DFT results

atomic P adsorbed on Ru/Si-terminated CsCl-type RuSi(110); rev-vdW-DF2; nearest surface Si distance from adsorbate P: 2.24 Å; nearest surface Ru distance from adsorbate P: 2.36 Å